Relaxed structures from a DFT study of these cases, among others:
- a bilayer of GaSe-type GaInS2 (S-Ga-In-S from the bottom) on ZrS2 in AbC AbbA stacking; sites lettered from the bottom, anions in capitals, strained to a common lattice
- a bilayer of GaSe-type GaInS2 (S-Ga-In-S from the bottom) on ZrS2 in AbC BccB stacking; sites lettered from the bottom, anions in capitals, strained to a common lattice
- a bilayer of GaSe-type GaInS2 (S-Ga-In-S from the bottom) on ZrS2 midway between AbC AbbA and AbC BccB stacking; sites lettered from the bottom, anions in capitals, strained to a common lattice
- a bilayer of GaSe-type GaInS2 (S-Ga-In-S from the bottom) on ZrS2 in AbC CaaC stacking; sites lettered from the bottom, anions in capitals, strained to a common lattice
- a bilayer of GaSe-type GaInS2 (S-Ga-In-S from the bottom) on ZrS2 sliding from AbC AbbA to AbC BccB stacking; sites lettered from the bottom, anions in capitals, strained to a common lattice
- a bilayer of GaSe-type GaInS2 (S-Ga-In-S from the bottom) on ZrS2 with its upper layer shifted 1/6 of the cell's long diagonal from AbC CaaC stacking; sites lettered from the bottom, anions in capitals, strained to a common lattice
- a bilayer of GaSe-type GaInS2 (S-Ga-In-S from the bottom) on ZrS2 with its upper layer shifted 5/12 of the cell's long diagonal from AbC CaaC stacking; sites lettered from the bottom, anions in capitals, strained to a common lattice
- a bilayer of GaSe-type GaInS2 (S-Ga-In-S from the bottom) on ZrS2 with its upper layer shifted 7/12 of the cell's long diagonal from AbC CaaC stacking; sites lettered from the bottom, anions in capitals, strained to a common lattice

They can include metastable forms, forms that only their symmetry keeps from distorting, and reference structures, such as a clean host or a free molecule. Many lattices were held, and may come from another functional.

A free-standing sheet (1 Ga, 1 In, 4 S and 1 Zr atoms), relaxed in r2SCAN+rVV10:
7
Lattice="3.1984 -1.8466 0 3.1984 1.8466 0 0 0 25" pbc="T T F"
S 0 0 6.752
Zr 2.132 0 8.187
S 4.264 0 9.621
S 4.264 0 13.308
Ga 0 0 14.337
In 0 0 16.956
S 4.264 0 18.23

A free-standing sheet (1 Ga, 1 In, 4 S and 1 Zr atoms), relaxed in r2SCAN+rVV10 with the layers' lateral shift held:
7
Lattice="3.1984 -1.8466 0 3.1984 1.8466 0 0 0 25" pbc="T T F"
S 0.001 0 6.895
Zr 2.135 0 8.33
S 4.261 0 9.764
S 5.348 0 13.181
Ga 1.079 0 14.21
In 1.051 0 16.828
S 5.316 0 18.102

A free-standing sheet (1 Ga, 1 In, 4 S and 1 Zr atoms), relaxed in r2SCAN+rVV10:
7
Lattice="3.1984 -1.8466 0 3.1984 1.8466 0 0 0 25" pbc="T T F"
S 0 0 7.074
Zr 2.132 0 8.508
S 4.264 0 9.944
S 0 0 12.979
Ga 2.132 0 14.007
In 2.132 0 16.625
S 0 0 17.899

A free-standing sheet (1 Ga, 1 In, 4 S and 1 Zr atoms), relaxed in r2SCAN+rVV10 with the layers' lateral shift held:
7
Lattice="3.1984 -1.8466 0 3.1984 1.8466 0 0 0 25" pbc="T T F"
S 6.396 0 7.038
Zr 2.132 0 8.473
S 4.266 0 9.908
S 0.523 0 13.024
Ga 2.659 0 14.052
In 2.673 0 16.67
S 0.541 0 17.944

A free-standing sheet (1 Ga, 1 In, 4 S and 1 Zr atoms), relaxed in r2SCAN+rVV10 with the layers' lateral shift held:
7
Lattice="3.1984 -1.8466 0 3.1984 1.8466 0 0 0 25" pbc="T T F"
S 6.396 0 6.995
Zr 2.133 0 8.429
S 4.264 0 9.864
S 1.065 0 13.062
Ga 3.199 0 14.09
In 3.199 0 16.709
S 1.066 0 17.983

A free-standing sheet (1 Ga, 1 In, 4 S and 1 Zr atoms), relaxed in r2SCAN+rVV10 with the layers' lateral shift held:
7
Lattice="3.1984 -1.8466 0 3.1984 1.8466 0 0 0 25" pbc="T T F"
S 0 0 7.003
Zr 2.134 0 8.437
S 4.263 0 9.872
S 1.606 0 13.051
Ga 3.738 0 14.079
In 3.725 0 16.697
S 1.593 0 17.971

A free-standing sheet (1 Ga, 1 In, 4 S and 1 Zr atoms), relaxed in r2SCAN+rVV10:
7
Lattice="3.1984 -1.8466 0 3.1984 1.8466 0 0 0 25" pbc="T T F"
S 0 0 7.014
Zr 2.132 0 8.448
S 4.264 0 9.882
S 2.132 0 13.025
Ga 4.264 0 14.053
In 4.264 0 16.671
S 2.132 0 17.945

A free-standing sheet (1 Ga, 1 In, 4 S and 1 Zr atoms), relaxed in r2SCAN+rVV10 with the layers' lateral shift held:
7
Lattice="3.1984 -1.8466 0 3.1984 1.8466 0 0 0 25" pbc="T T F"
S 0 0 6.885
Zr 2.128 0 8.32
S 4.268 0 9.754
S 3.181 0 13.189
Ga 5.317 0 14.217
In 5.346 0 16.836
S 3.214 0 18.11

A free-standing sheet (1 Ga, 1 In, 4 S and 1 Zr atoms), relaxed in rev-vdW-DF2:
7
Lattice="3.2003 -1.8477 0 3.2003 1.8477 0 0 0 26" pbc="T T F"
S 0 0 7.271
Zr 2.134 0 8.711
S 4.267 0 10.15
S 4.267 0 13.735
Ga 0 0 14.793
In 0 0 17.425
S 4.267 0 18.726

A free-standing sheet (1 Ga, 1 In, 4 S and 1 Zr atoms), relaxed in rev-vdW-DF2 with the layers' lateral shift held:
7
Lattice="3.2003 -1.8477 0 3.2003 1.8477 0 0 0 26" pbc="T T F"
S 0 0 7.401
Zr 2.137 0 8.84
S 4.263 0 10.28
S 5.352 0 13.617
Ga 1.079 0 14.675
In 1.051 0 17.307
S 5.319 0 18.608

A free-standing sheet (1 Ga, 1 In, 4 S and 1 Zr atoms), relaxed in rev-vdW-DF2:
7
Lattice="3.2003 -1.8477 0 3.2003 1.8477 0 0 0 26" pbc="T T F"
S 0 0 7.576
Zr 2.134 0 9.014
S 4.267 0 10.458
S 0 0 13.417
Ga 2.134 0 14.475
In 2.134 0 17.107
S 0 0 18.408

A free-standing sheet (1 Ga, 1 In, 4 S and 1 Zr atoms), relaxed in rev-vdW-DF2 with the layers' lateral shift held:
7
Lattice="3.2003 -1.8477 0 3.2003 1.8477 0 0 0 26" pbc="T T F"
S 6.399 0 7.544
Zr 2.133 0 8.983
S 4.269 0 10.425
S 0.522 0 13.46
Ga 2.66 0 14.517
In 2.676 0 17.149
S 0.542 0 18.451

A free-standing sheet (1 Ga, 1 In, 4 S and 1 Zr atoms), relaxed in rev-vdW-DF2 with the layers' lateral shift held:
7
Lattice="3.2003 -1.8477 0 3.2003 1.8477 0 0 0 26" pbc="T T F"
S 6.399 0 7.496
Zr 2.135 0 8.935
S 4.267 0 10.376
S 1.064 0 13.501
Ga 3.2 0 14.559
In 3.202 0 17.191
S 1.069 0 18.493

A free-standing sheet (1 Ga, 1 In, 4 S and 1 Zr atoms), relaxed in rev-vdW-DF2 with the layers' lateral shift held:
7
Lattice="3.2003 -1.8477 0 3.2003 1.8477 0 0 0 26" pbc="T T F"
S 6.4 0 7.495
Zr 2.136 0 8.934
S 4.265 0 10.374
S 1.605 0 13.497
Ga 3.739 0 14.554
In 3.729 0 17.186
S 1.595 0 18.488

A free-standing sheet (1 Ga, 1 In, 4 S and 1 Zr atoms), relaxed in rev-vdW-DF2:
7
Lattice="3.2003 -1.8477 0 3.2003 1.8477 0 0 0 26" pbc="T T F"
S 0 0 7.505
Zr 2.134 0 8.945
S 4.267 0 10.385
S 2.134 0 13.47
Ga 4.267 0 14.528
In 4.267 0 17.16
S 2.134 0 18.462

A free-standing sheet (1 Ga, 1 In, 4 S and 1 Zr atoms), relaxed in rev-vdW-DF2 with the layers' lateral shift held:
7
Lattice="3.2003 -1.8477 0 3.2003 1.8477 0 0 0 26" pbc="T T F"
S 0.001 0 7.389
Zr 2.129 0 8.829
S 4.271 0 10.269
S 3.184 0 13.626
Ga 5.321 0 14.683
In 5.348 0 17.315
S 3.214 0 18.617

A free-standing sheet (1 Ga, 1 In, 4 S and 1 Zr atoms), relaxed in optB86b-vdW:
7
Lattice="3.194 -1.8441 0 3.194 1.8441 0 0 0 26" pbc="T T F"
S 0 0 7.269
Zr 2.129 0 8.712
S 4.259 0 10.155
S 4.259 0 13.737
Ga 0 0 14.796
In 0 0 17.424
S 4.259 0 18.728

A free-standing sheet (1 Ga, 1 In, 4 S and 1 Zr atoms), relaxed in optB86b-vdW with the layers' lateral shift held:
7
Lattice="3.194 -1.8441 0 3.194 1.8441 0 0 0 26" pbc="T T F"
S 0 0 7.398
Zr 2.133 0 8.841
S 4.255 0 10.285
S 5.342 0 13.62
Ga 1.078 0 14.679
In 1.048 0 17.306
S 5.307 0 18.611

A free-standing sheet (1 Ga, 1 In, 4 S and 1 Zr atoms), relaxed in optB86b-vdW:
7
Lattice="3.194 -1.8441 0 3.194 1.8441 0 0 0 26" pbc="T T F"
S 0 0 7.571
Zr 2.129 0 9.013
S 4.259 0 10.459
S 0 0 13.422
Ga 2.129 0 14.481
In 2.129 0 17.108
S 0 0 18.413

A free-standing sheet (1 Ga, 1 In, 4 S and 1 Zr atoms), relaxed in optB86b-vdW with the layers' lateral shift held:
7
Lattice="3.194 -1.8441 0 3.194 1.8441 0 0 0 26" pbc="T T F"
S 6.387 0 7.537
Zr 2.129 0 8.98
S 4.26 0 10.425
S 0.522 0 13.466
Ga 2.655 0 14.524
In 2.67 0 17.152
S 0.541 0 18.457

A free-standing sheet (1 Ga, 1 In, 4 S and 1 Zr atoms), relaxed in optB86b-vdW with the layers' lateral shift held:
7
Lattice="3.194 -1.8441 0 3.194 1.8441 0 0 0 26" pbc="T T F"
S 6.387 0 7.492
Zr 2.131 0 8.935
S 4.259 0 10.379
S 1.062 0 13.505
Ga 3.193 0 14.564
In 3.196 0 17.192
S 1.067 0 18.496

A free-standing sheet (1 Ga, 1 In, 4 S and 1 Zr atoms), relaxed in optB86b-vdW with the layers' lateral shift held:
7
Lattice="3.194 -1.8441 0 3.194 1.8441 0 0 0 26" pbc="T T F"
S 6.387 0 7.492
Zr 2.132 0 8.934
S 4.257 0 10.378
S 1.602 0 13.5
Ga 3.732 0 14.559
In 3.721 0 17.186
S 1.592 0 18.491

A free-standing sheet (1 Ga, 1 In, 4 S and 1 Zr atoms), relaxed in optB86b-vdW:
7
Lattice="3.194 -1.8441 0 3.194 1.8441 0 0 0 26" pbc="T T F"
S 0 0 7.5
Zr 2.129 0 8.943
S 4.259 0 10.387
S 2.129 0 13.475
Ga 4.259 0 14.534
In 4.259 0 17.162
S 2.129 0 18.466

A free-standing sheet (1 Ga, 1 In, 4 S and 1 Zr atoms), relaxed in optB86b-vdW with the layers' lateral shift held:
7
Lattice="3.194 -1.8441 0 3.194 1.8441 0 0 0 26" pbc="T T F"
S 0.001 0 7.387
Zr 2.125 0 8.83
S 4.263 0 10.274
S 3.177 0 13.628
Ga 5.31 0 14.687
In 5.339 0 17.314
S 3.209 0 18.619

A free-standing sheet (1 Ga, 1 In, 4 S and 1 Zr atoms), relaxed in LDA:
7
Lattice="3.147 -1.8169 0 3.147 1.8169 0 0 0 25" pbc="T T F"
S 0 0 6.871
Zr 2.098 0 8.302
S 4.196 0 9.735
S 4.196 0 13.231
Ga 0 0 14.272
In 0 0 16.852
S 4.196 0 18.139

A free-standing sheet (1 Ga, 1 In, 4 S and 1 Zr atoms), relaxed in LDA with the layers' lateral shift held:
7
Lattice="3.147 -1.8169 0 3.147 1.8169 0 0 0 25" pbc="T T F"
S 0 0 7.012
Zr 2.101 0 8.443
S 4.194 0 9.878
S 5.26 0 13.104
Ga 1.06 0 14.146
In 1.036 0 16.727
S 5.232 0 18.013

A free-standing sheet (1 Ga, 1 In, 4 S and 1 Zr atoms), relaxed in LDA:
7
Lattice="3.147 -1.8169 0 3.147 1.8169 0 0 0 25" pbc="T T F"
S 0 0 7.216
Zr 2.098 0 8.646
S 4.196 0 10.086
S 0 0 12.885
Ga 2.098 0 13.926
In 2.098 0 16.507
S 0 0 17.794

A free-standing sheet (1 Ga, 1 In, 4 S and 1 Zr atoms), relaxed in LDA with the layers' lateral shift held:
7
Lattice="3.147 -1.8169 0 3.147 1.8169 0 0 0 25" pbc="T T F"
S 6.293 0 7.172
Zr 2.098 0 8.602
S 4.197 0 10.04
S 0.513 0 12.936
Ga 2.615 0 13.977
In 2.632 0 16.558
S 0.534 0 17.845

A free-standing sheet (1 Ga, 1 In, 4 S and 1 Zr atoms), relaxed in LDA with the layers' lateral shift held:
7
Lattice="3.147 -1.8169 0 3.147 1.8169 0 0 0 25" pbc="T T F"
S 6.292 0 7.117
Zr 2.1 0 8.548
S 4.195 0 9.984
S 1.046 0 12.983
Ga 3.146 0 14.024
In 3.149 0 16.605
S 1.051 0 17.892

A free-standing sheet (1 Ga, 1 In, 4 S and 1 Zr atoms), relaxed in LDA with the layers' lateral shift held:
7
Lattice="3.147 -1.8169 0 3.147 1.8169 0 0 0 25" pbc="T T F"
S 6.293 0 7.113
Zr 2.101 0 8.543
S 4.194 0 9.979
S 1.578 0 12.981
Ga 3.676 0 14.022
In 3.667 0 16.603
S 1.569 0 17.89

A free-standing sheet (1 Ga, 1 In, 4 S and 1 Zr atoms), relaxed in LDA:
7
Lattice="3.147 -1.8169 0 3.147 1.8169 0 0 0 25" pbc="T T F"
S 0 0 7.123
Zr 2.098 0 8.553
S 4.196 0 9.988
S 2.098 0 12.956
Ga 4.196 0 13.997
In 4.196 0 16.578
S 2.098 0 17.865

A free-standing sheet (1 Ga, 1 In, 4 S and 1 Zr atoms), relaxed in LDA with the layers' lateral shift held:
7
Lattice="3.147 -1.8169 0 3.147 1.8169 0 0 0 25" pbc="T T F"
S 0.002 0 6.995
Zr 2.094 0 8.426
S 4.199 0 9.86
S 3.134 0 13.118
Ga 5.234 0 14.159
In 5.257 0 16.739
S 3.159 0 18.026

A free-standing sheet (1 Ga, 1 In, 4 S and 1 Zr atoms), relaxed in r2SCAN+rVV10 with the layers' lateral shift held:
7
Lattice="3.1984 -1.8466 0 3.1984 1.8466 0 0 0 25" pbc="T T F"
S 3.198 1.846 6.952
Zr 2.133 -0.002 8.386
S 4.264 0.003 9.821
S 1.066 0.444 13.114
Ga 3.2 0.448 14.143
In 3.197 0.477 16.761
S 1.065 0.477 18.035
